At the HSE level, Ag$_{2}$BaGeS$_{4}$ (I$\bar{4}$2m, #121) shows a computed electronic band gap of 1.67 eV. In the lab, it shows a band gap of 2.12 eV (tetragonal).
According to r²SCAN, a (11$\bar{2}$1)-oriented GaP surface (P6$_{3}$/mmc, #194) has an electron work function of 5.03 eV. Experiment gives GaP (F-43m) a work function of 4.8 eV.
According to r²SCAN, SnCs$_{2}$BrCl$_{5}$ (I4mm, #107) has a computed min. direct gap of 2.76 eV.
According to r²SCAN, WCrNi$_{2}$O$_{8}$ (Pmma, #51) has a net spin moment of 0.00 μB/atom.